Q: What does r2SCAN+U give for CsCuCoF6 (space group C2/c) (remark: not an altermagnet)?
A: The maximum spin polarization of the current over all directions is 0.00 %, the maximum altermagnetic spin splitting is 0.00 eV and the average AM spin splitting is 0.000 eV.

Q: What does r²SCAN give for CoGaMn4 (space group P4_2/mmc, tetragonal)?
A: The maximum spin polarization of the current over all directions is 14 %, the maximum altermagnetic spin splitting is 0.68 eV, the average AM spin splitting is 0.105 eV and the E(lowest non-altermagnetic order) − E(lowest altermagnetic order) is 54.9 meV per magnetic atom.